Calculated properties

PBE run on TiBiFe2O6 in No. 146 finished: average DOS within approximately ±0.2 eV of the Fermi level = 0.752 states/eV per atom, near-EF spin polarization = 20.72 %, max. atomic spin moment ms = 3.354 μ_B
Stillinger-Weber (force field) run on Zn3S2Se in I-4m2 finished: average volume per atom = 20.9 A^3/atom
PBEsol run on Nb2B in No. 164, at the lattice parameters of Nb2C finished: average DOS within approximately ±0.2 eV of the Fermi level = 0.612 states/eV per atom, mean Fermi velocity ⟨vF⟩ = 4.176 10⁵ m/s, orientationally averaged unscreened plasma frequency = 4.868 eV, ab-plane unscreened plasma frequency = 5.348 eV, intraband plasma energy for polarisation parallel to the c axis = 3.728 eV, direction-averaged resistivity scaling figure of merit (ρ0λ) = 9.743 10⁻¹⁶ Ω m²
PBEsol run on PNbS4 in No. 82, biaxial ε∥ = +1%, (001) plane finished: total energy per atom referenced to zero strain = 0.142 meV/atom, average in-plane stress (σxx + σyy)/2 (tensile > 0) = 0.092 GPa
PBEsol run on MgSnO2 in No. 187 finished: mass per unit volume = 4.721 g/cm³, mean nearest-neighbor separation = 2.237 Å, a-axis length = 3.875 Å, c-axis lattice parameter = 4.733 Å, average of the 5 shortest interatomic distances from the Sn site = 2.289 Å
PBE run on Li2TaOsO6 in No. 146, biaxial ε∥ = -2.4%, (0001) plane finished: a-axis length = 5.046 Å, c-axis lattice parameter = 13.99 Å, mass per unit volume = 7.765 g/cm³, mean nearest-neighbor separation = 1.955 Å, shortest center-to-vertex distance in the Li coordination polyhedron = 1.967 Å, distance from lithium to the furthest atom in its first coordination sphere = 1.972 Å
PBEsol run on zinc blende gallium nitride in No. 216, (001) in-plane biaxial strain of +2.4%, no out-of-plane cell relaxation finished: mean nearest-neighbor separation = 1.978 Å, shortest center-to-vertex distance in the Ga coordination polyhedron = 1.978 Å, distance from gallium to the furthest atom in its first coordination sphere = 1.978 Å
MACE-MPA-0 (machine-learned potential) run on TaVCN in No. 25, pressure: 4 GPa finished: average volume per atom = 10.0 A^3/atom
PBE run on cubic potassium borohydride in No. 216, +2% [110] uniaxial strain (remark: doubtful) finished: electron band mass = 0.70 m0
PBE run on Ga3P2As in No. 156, at the lattice parameters of In3P2As finished: softest optical mode frequency at q = 0 (negative if unstable) = 66.82 cm^-1
EAM (force field) run on CoAg2Al in No. 156 finished: Hill-averaged shear modulus GH = 38.92 GPa, VRH Young's modulus = 104.8 GPa, C11 = 190.7 GPa, C12 = 103.7 GPa, C13 = 73.80 GPa, C33 = 155.9 GPa
r2SCAN run on bcc cesium, -0.8% [001] uniaxial strain (remark: doubtful) finished: mean nearest-neighbor separation = 5.418 Å, shortest center-to-vertex distance in the Cs coordination polyhedron = 5.418 Å, distance from cesium to the furthest atom in its first coordination sphere = 5.418 Å